DFT results

crystal & system & functional & total spin-up minus spin-down population of the Hf atoms [electrons] & total spin-up minus spin-down population of the O atoms [electrons] & total spin-up minus spin-down population of the V atoms [electrons] \\
\hline
monoclinic hafnium dioxide & vanadium dopant on a hafnium site, charge -2, spin 3/2, about C1 symmetry & DD-PBE0 on HSE06 geometries & 0.06 & 0.26 & 2.69 \\